First-principles data

[r2SCAN+rVV10//rev-vdW-DF2] reaction C2H6* → 2 CH3* on Sc/Si-terminated ScSi(010) (axes c < a < b) (remark: the same calculation in rev-vdW-DF2 missed its lab check): ETS − EIS, with the adsorbed reactant as initial state = 2.28 eV, transition-state level on the energy profile, with the gas-phase reactant as zero = 1.89 eV
[HSE06 on r2SCAN geometries] amorphous oxide with a metal composition of In:Ga:Zn = 5:1:3, In atom (bonded to 5 O; 3.79 Å from the defect) at interstitial H (charge +1; as a hydroxyl; nearest metals Ga at 2.5 Å, In at 2.6 Å, In at 2.6 Å, In at 2.9 Å and In at 3.1 Å) (remark: such values missed their lab check, which had only other elements; a learned potential made the glass): ¹¹⁵In NQCC (C_Q) = 341 MHz
[rev-vdW-DF2//r2SCAN+rVV10] clean m-HfO2(-111), reaction SiMe3(NHSiMe3) → SiMe3* + NHSiMe3* (dissociative adsorption), 1.31 nm² supercell (remark: not checked against measurements): E_ads before reaction (negative = bound) = -1.24 eV, ΔE_rxn (separated reactants → product) = -1.93 eV
[HISS] As-vacancy defect near the interface of pseudomorphically strained In0.5Al0.5As on In0.5Ga0.5As(001), depth in In0.5Al0.5As = 5.1 Å relative to interface 1, first-shell neighbours 2×Al, 2×In (remark: one site in one model; includes a wider rearrangement of the stack; the same calculation in HSE06 missed its lab check): effective electron correlation energy, U_eff, of the defect in charge state -1 = 0.49 eV
[r2SCAN ΔSCF on r2SCAN+rVV10 geometries] bare cubic TaN(100), distorted, surface Ta atom (bonded to 5 N, and to F of the adsorbate; 0.5 Å below the adsorbate-free surface's top heavy atom) beside reacted CF (split into C (on N and Ta) and F (on Ta)), coverage 0.65 per nm² (remark: its lab check passed, but had no case like this; the thin slab distorts; the surface is metastable, as it has a lower form; the slab is probably too thin, so it may be 0.4 eV off; other products may be lower): tantalum 4f7/2 core-electron binding energy shift (ΔCEBE) from the same level in the substrate = 0.37 eV, initial-state contribution to the Ta 4f7/2 core-level shift relative to the substrate peak = 0.23 eV, Ta 4f7/2 XPS shift due to final-state effects, measured from the substrate's own peak = 0.14 eV
[ωB97X-D3(BJ)] transition state of the gas-phase ligand exchange Co(acac)2 + BCl3 → Co(acac)Cl + BCl2OC(CH3)(CHC(CH3)(O)), quartet path, step 1 of 2; acac: acetylacetonate: B-O bond distance (bond that forms during the reaction) = 2.49 angstrom, MBO of the B–O bond that forms in the reaction = 0.09
[r2SCAN with HSE06 band edges + a polaron self-interaction correction] rhombohedral lanthanum aluminium oxide in R-3c, Au(La) center (remark: spin-orbit coupling matters here, and is left out; less sure for a partly filled d or f shell; r2SCAN misplaces the host's 4f levels; a lower state may be missing; the host's gap may be too narrow): trap level Et − Ev (0/+) = 0.94 eV, trap depth Ec − Et (0/+) = 4.38 eV
[PBE0-D3(BJ)/SMD//B3LYP-D4 with no outer waters and a literature proton hydration energy] the aqueous equilibrium [Ce(C2H4O2)(OH)(H2O)7]³⁺ ⇌ [Ce(C2H3O2)(OH)(H2O)6]²⁺ + H2O + H⁺, ligand, in any protonation state: acetate (remark: the same calculation in ωB97M-V/SMD missed its lab check; the method's mean absolute error on like measurements is 4.1 log units): ionisation constant pKa at 25 °C = -6.2
[HSE] hexagonal lanthanum sesquioxide, Ge(La) center, charge -2, spin 1/2, about C1 symmetry, nucleus: O with 1 Ge at 1.98 Å and 5 La at 2.61 to 2.97 Å, 1.98 Å from the atom with the most spin (remark: this charge is never the stable one): principal component of A(¹⁷O) with the smallest absolute value = 1.62 MHz, intermediate-magnitude principal value of the ¹⁷O hyperfine tensor = 1.86 MHz, principal component of A(¹⁷O) with the largest absolute value = -19.7 MHz, core correction A1c to the ¹⁷O Fermi-contact hyperfine coupling = 5.23 MHz
[r2SCAN ΔSCF] a-SiO2 between two Mo(110) contacts (1.8 extra O/nm²), O atom (bonded to 2 Si at 1.62 Å with an angle of 126°; 3.4 Å from the defect's centre; 4.2 Å into the amorphous SiO2 from the electrode's outer plane) at interstitial F (1.7 Å into the amorphous SiO2 from the electrode's outer plane) in a stack (remark: atoms' shifts narrowly missed their lab check; one small model of the interface; the stack has a lower, rebuilt form; the shift's zero is unsure by a few tenths of an eV): O 1s XPS chemical shift from the mean binding energy 3–5.5 Å from the metal electrode in defect-free amorphous SiO2 = 0.03 eV
[LAK on r2SCAN geometries] amorphous oxide with a metal composition of In:Ga:Zn = 1:1:2, O atom (bonded to 1 In, 1 Ga and 2 Zn; 3.40 Å from the defect) at interstitial H (charge -1; as a hydroxyl; nearest metals Zn at 2.5 Å, Zn at 2.6 Å, Ga at 2.7 Å, In at 2.9 Å and Zn at 3.0 Å) (remark: such values missed their lab check; a learned potential made the glass; metals trap two of the electrons, and in HSE06 such forms are almost never as stable as charge +1; includes a lasting rearrangement of the glass): ¹⁷O quadrupole coupling constant (C_Q) = 1.79 MHz
[r²SCAN] Mn interstitial in a-HfO2, defect charge +1, energetically preferred site of each cell, arithmetic mean over cells (remark: a learned potential made the glass; an electronic state is unsure; charge or spin leaves the guest in some cells): q_Bader(Mn) = 1.21 e, net spin magnetization = 4 Bohr magnetons
[HSE] HfSiO4 in I41/amd, N on O's site next to P on Si's site, charge -1, spin 1/2, about C1 symmetry, nucleus: Hf with 8 O at 2.17 to 2.30 Å, with the most spin (remark: hardly checked against measurements for such a metal; this charge is never the stable one; the orbital term is left out, and may be large; the isotropic part lacks core polarization): ¹⁷⁷Hf A-tensor eigenvalue of smallest magnitude = -119 MHz, hafnium-177 hyperfine interaction tensor eigenvalue with the middle absolute value = -120 MHz, ¹⁷⁷Hf A-tensor eigenvalue of largest magnitude = -178 MHz
[PBEsol ΔSCF on r2SCAN+rVV10 geometries] α-cristobalite SiO2(101) with 4.9 single silanols per nm², F atom (in F4H3N2W; bonded to W; accepting an H bond from O; one of 3 alike) of the adsorbed product of the step O-WF5* + N2H4 → O-WF4(NHNH2)* + HF (earlier: WF6 binds at O-H and loses F as HF), coverage 0.61 per nm² (remark: not checked against measurements; the product may have lower forms): chemical shift ΔEb of the fluorine 1s binding energy relative to fluorine bonded to tungsten in WF6 vapour = -2.45 eV
[r²SCAN] amorphous In-Ga oxide (In:Ga = 1:5), O atom (bonded to 2 In and 2 Ga; 3.15 Å from the defect) at interstitial H (charge -1; as a hydroxyl; nearest metals In at 2.5 Å, Ga at 2.6 Å, Ga at 2.6 Å, In at 3.0 Å and Ga at 3.2 Å) (remark: such values missed their lab check; a learned potential made the glass; metals trap two of the electrons, and in HSE06 such forms are almost never as stable as charge +1): ¹⁷O quadrupole coupling constant (C_Q) = -4.56 MHz, η (EFG) = 0.01
[HSE06 on r2SCAN geometries] amorphous oxide with a metal composition of In:Ga:Zn = 2:3:1, Ga atom (bonded to 5 O at 1.88 to 1.99 Å), no defects, quench #5 (remark: such values missed their lab check; a learned potential made the glass): C_Q (e²qQ/h) of ⁷¹Ga = 20.0 MHz
[PBE0-D3(BJ)//ωB97X-D3(BJ)] the gas-phase abstraction Cu(Me-amd) + OH → Cu(CH3NC(CH2)NCH3) + H2O, Me-amd: N,N'-dimethylacetamidinate (remark: the same calculation in ωB97M-V missed its lab check on activation energies): H(TS) − H(separated reactants) at 298 K on the doublet (S = 1/2) surface = -78.9 kJ mol⁻¹
[r²SCAN] tetragonal Hf0.5Zr0.5O2:Sc,P (P42/nmc, 6.25% Sc and 6.25% P relative to all cations), fully relaxed Hf14Zr14Sc2P2O64 supercell, one special quasi-random structure (remark: the same calculation in r2SCAN+rVV10 missed its lab check; the tetragonal cell is distorted, and is tetragonal only on average; the cell is held, and may deform if free; linear only in small fields): mean static dielectric constant at fixed strain = 31.8, lowest principal static dielectric constant at constant strain = 22.2, intermediate principal component of the static permittivity tensor (clamped) = 33.8, highest principal component of the static clamped-strain permittivity = 39.3
[r2SCAN ΔSCF] In-Ga-O in the amorphous phase (In:Ga at. ratio 1:1), Ga atom (neighbours O at 1.84, 1.87 and 1.87 Å; H at 1.67 Å; nearest metal Ga at 2.98 Å; 1.67 Å from the defect) at an O vacancy holding one H (charge +1; as H on metal; the missing O was bonded to 3 Ga; nearest metals Ga at 1.7 Å, Ga at 2.0 Å, Ga at 2.3 Å, Ga at 3.3 Å and In at 3.5 Å) (remark: not checked against measurements; a learned potential made the glass; without the cell's charged background, about 0.2 eV higher per unit of positive charge): Ga 2p core-level binding energy shift relative to the Ga average in the defect-free film = 0.20 eV
[transition-state theory with Eckart tunneling on ωB97M-V//ωB97X-D3(BJ)] gas-phase ligand-exchange reaction WH2Cl3 + SiH4 → WH3Cl2 + SiH3Cl (remark: not checked against measurements; a structure keeps a stray imaginary mode; strong spin-orbit coupling is left out): log10 of the per-collision reaction probability at 100 °C in the high-pressure limit = -13.0, log10 of the per-collision reaction probability at 200 °C in the high-pressure limit = -11.3, log10 of the per-collision reaction probability at 300 °C in the high-pressure limit = -10.2, log10 of the per-collision reaction probability at 400 °C in the high-pressure limit = -9.4
[r²SCAN] Zn0.67Mg0.33O (wurtzite), Al content 12.5% of cation sites, compensating cation vacancies 6.25% of cation sites, unstressed, one Zn23Mg16Al6O48 SQS, uniform polarity inversion across the flat-layer hexagonal state (remark: not checked against measurements): switching barrier Eb = 30.6 meV per formula unit, energy of the switched state referenced to the as-built state, dopants staying on the same sites = -1.7 meV per formula unit
[GGA-PBEsol] Ru in Fm-3m, in compression along [111], other stresses relaxed (remark: past the first instability in r2SCAN): compressive Cauchy stress at a compressive strain of 6% = 45.0 GPa, compressive Cauchy stress at a compressive strain of 8% = 61.6 GPa, compressive Cauchy stress at a compressive strain of 10% = 77.6 GPa, compressive Cauchy stress at a compressive strain of 12% = 91.7 GPa, compressive Cauchy stress at a compressive strain of 14% = 100.5 GPa, compressive Cauchy stress at a compressive strain of 14.6% = 100.9 GPa
[r²SCAN] tetragonal HfO2:Y,Ta (P42/nmc, 6.25% Y and 6.25% Ta relative to all cations), in-plane lattice fixed to the polar phase's (001) plane at -2% biaxial strain, most stable orientation of this phase, one Hf28Y2Ta2O64 special quasirandom structure (remark: not checked against measurements; the tetragonal cell is distorted, and is tetragonal only on average): theoretical bandgap (counting any defect levels) = 4.4 eV
[transition-state theory with Eckart tunneling on PBE0-D3(BJ)//ωB97X-D3(BJ)] gas-phase reaction MoOF4 + SiCl(OSiH3)3 → MoOClF3 + SiF(OSiH3)3, second reactant: a molecular model of a chloride; surface modeled: silica (remark: not checked against measurements): log10 rate constant (cm3 molecule-1 s-1, 100 °C, high-P limit) = -25.4, log10 rate constant (cm3 molecule-1 s-1, 200 °C, high-P limit) = -23.4, log10 rate constant (cm3 molecule-1 s-1, 300 °C, high-P limit) = -22.1, log10 rate constant (cm3 molecule-1 s-1, 400 °C, high-P limit) = -21.1
[HSE06 ΔSCF on r2SCAN+rVV10 geometries] amorphous Ta2O5 with 4.7 OH groups/nm², C atom (in C9H17N2Zr; bonded to 3 H and N; one of 4 alike) of the adsorbed product of the step O-H* + ZrCp(NMe2)3 → O-Zr(C5H5)(NMe2)2* + HNMe2, at a coverage of 0.79/nm² (remark: its lab check passed, but had no case like this; one small patch, and a learned potential made the glass; the surface is metastable, as it has a lower form; the product may have lower forms): C 1s core ionization energy (relative to the vacuum level of the surface with no adsorbate, calibrated using one experimental peak) = 290.63 eV
[HSE06 on r2SCAN geometries] In-Ga-O in the amorphous phase (In:Ga at. ratio 1:2), In atom (bonded to 6 O; 3.96 Å from the defect) at interstitial H (charge -1; as H on metal; nearest metals Ga at 1.7 Å, In at 1.9 Å, Ga at 3.0 Å, Ga at 3.3 Å and In at 3.3 Å) (remark: such values missed their lab check, which had only other elements; a learned potential made the glass; usually not the lowest form at this charge): ¹¹⁵In NQCC (C_Q) = -196 MHz
[HSE06 ΔSCF on r2SCAN geometries] amorphous oxide with a metal composition of In:Ga:Zn = 1:1:4, In atom (neighbours O at 2.02, 2.05, 2.09 and 2.12 Å; nearest metal Zn at 3.06 Å; 2.63 Å from the defect) at an O vacancy (charge +2; the missing O was bonded to 1 In, 1 Ga and 2 Zn; nearest metals Zn at 2.6 Å, In at 2.6 Å, Ga at 2.7 Å, Zn at 2.8 Å and Ga at 3.2 Å) (remark: not checked against measurements; a learned potential made the glass; without the cell's charged background, about 0.2 eV higher per unit of positive charge): In 3d core-level binding energy shift relative to the In average in the defect-free film = 0.72 eV
[PW6B95-D3(BJ)//ωB97X-D3(BJ)] protolytic ligand exchange Al(CH3CH(CH3)O)(CH3)2 + CH3CH2OH → Al(CH3CH2O)(CH3)2 + CH3CH(CH3)OH in the gas phase: ΔrH(298 K) = 0.4 kJ mol⁻¹
[r²SCAN] amorphous In-Ga-Zn oxide (In:Ga:Zn = 4:1:1), In atom (bonded to 6 O; to 5 O without the defect; 2.50 Å from the defect) at interstitial H (charge +1; as a hydroxyl; nearest metals In at 2.5 Å, In at 2.6 Å, In at 2.6 Å, In at 2.7 Å and Ga at 2.8 Å) (remark: such values missed their lab check, which had only other elements; a learned potential made the glass): ¹¹⁵In NQCC (C_Q) = -317 MHz, η (EFG) = 0.28
[rev-vdW-DF2] CH/NiAl(110) adsorption system (Al/Ni-terminated, 5.3 Al(CH3)/nm² preadsorbed), surface cell area 0.94 nm²: shortest C–Ni bond length between adsorbate and surface = 1.98 angstrom, shortest C–Al bond length between adsorbate and surface = 2.08 angstrom, C–H bond length in the adsorbate = 1.10 angstrom
[HSE06 ΔSCF on r2SCAN+rVV10 geometries] hydroxylated monoclinic ZrO2(-111) surface (4.5 bridging OH/nm²), F atom (bonded to B, and to Zr of the surface; accepting an H bond from O; one of 2 alike) of intact adsorbed BF3, at a coverage of 0.75/nm² (remark: its lab check passed, but had no case like this; a bond of the surface opens): F 1s core ionization energy (relative to the vacuum level of the surface with no adsorbate, calibrated using one experimental peak) = 691.08 eV
[r²SCAN] tetragonal titanium(IV) oxide (TiO2) in I41/amd, cleavage along the (110) plane, anatase structure, cut between atomic planes 1.34 Å apart, with Ti and O outermost on both sides: rigid-body separation energy E_sep at a crack opening of 1.05 Å = 2.829 J/m2, rigid-body separation energy E_sep at a crack opening of 1.4 Å = 3.547 J/m2, rigid-body separation energy E_sep at a crack opening of 1.9 Å = 4.168 J/m2, rigid-body separation energy E_sep at a crack opening of 2.6 Å = 4.567 J/m2, rigid-body separation energy E_sep at a crack opening of 3.6 Å = 4.749 J/m2, energy per unit area to pull the two halves far apart without relaxation = 4.806 J/m2